Computed values

Compound	Symmetry	Case	Theory	LDA energy relative to the lower-energy structure reported for its trial [meV per atom]
PbWO4	I41/amd	compare: structure	LDA against the same structure	74
AsCdK	P6$_{3}$/mmc	compare: structure	LDA against the same structure	38
Na$_{2}$O$_{2}$Zn	Ibam	compare: structure	LDA against the same structure	32
BiO$_{3}$Rb	P3	compare: structure	LDA against the same structure	28
TiNiSi	P-62m	compare: structure	LDA against the same structure	42
BeLi$_{2}$O$_{2}$	Iba2	compare: structure	LDA against the same structure	41
CsCuF3	Pbcn	compare: structure	LDA against the same structure	54
lithium ferrite	F$\bar{4}$3m	compare: structure	LDA against the same structure	-7
ScOs2	Fd-3m	compare: structure	LDA against the same structure	70
LiO$_{2}$Tl	I4$_{1}$/amd	compare: structure	LDA against the same structure	38
La$_{2}$S$_{2}$Se	P$\bar{3}$m1	compare: structure	LDA against the same structure	43
cubic rubidium lithium aluminum fluoride (Rb2LiAlF6)	No. 225	compare: structure	LDA against the same structure	13
WTe2	R-3m	compare: structure	LDA against the same structure	25
CuLiO$_{2}$	C2/m	compare: structure	LDA against the same structure	42
manganese dioxide	P2/m	compare: structure	LDA against the same structure	85